When As2SSc3 (No. 71) is calculated with MS-B86bl, the density of states within about 0.2 eV of the Fermi level is 0.288 states/eV per atom.